formula & space group & system & method & remark & result \\
\hline
alpha-Al$_2$O$_3$ & - & substitutional molybdenum impurity at the aluminum site (MoAl), charge +2, spin 1/2, about C1 symmetry, nucleus: O with 3 Al at 1.89 to 2.07 Å and 1 Mo at 2.02 Å, 2.02 Å from the atom with the most spin & r2SCAN on HSE06 geometries & in a test radical the isotropic part was over 25% off the all-electron value & isotropic ¹⁷O hyperfine constant A$_{iso}$ -7.58 MHz; ¹⁷O dipolar hyperfine coupling T (A∥ = a$_{iso}$ + 2T) -6.30 MHz \\
monoclinic HfO$_2$ & P2$_1$/c, No. 14 & zirconium-nitrogen pair (ZrHf–NO), charge 0, spin 1/2, on the O site with 3 Hf at a mean 2.08 Å, about C1 symmetry, nucleus: O with 3 Hf at 2.04 to 2.14 Å, 2.8 Å from the atom with the most spin & PBEsol on HSE06 geometries & this charge is never the stable one & isotropic ¹⁷O hyperfine constant A$_{iso}$ -7.06 MHz; ¹⁷O dipolar hyperfine coupling T (A∥ = a$_{iso}$ + 2T) -7.04 MHz; electric quadrupole interaction constant eQV_zz/h of O-17 -0.70 MHz; ∫(ρ↑ − ρ↓) dV over the atom's Voronoi cell 0.045 electrons \\
monoclinic ZrO2 & P21/c & C on O's site next to Cl on O's site, charge -2, spin 1/2, on the O site with 4 Zr at a mean 2.21 Å and the O site with 3 Zr at a mean 2.09 Å, about C1 symmetry, nucleus: O with 4 Zr at 2.11 to 2.31 Å, 2.11 Å from the atom with the most spin & HSE & - & isotropic ¹⁷O hyperfine constant A$_{iso}$ 1.72 MHz; ¹⁷O dipolar hyperfine coupling T (A∥ = a$_{iso}$ + 2T) -6.54 MHz; electric quadrupole interaction constant eQV_zz/h of O-17 -0.38 MHz; η 0.14; ∫(ρ↑ − ρ↓) dV over the atom's Voronoi cell 0.071 electrons; N$_p$↑ − N$_p$↓ in the atom's PAW sphere 0.014 electrons \\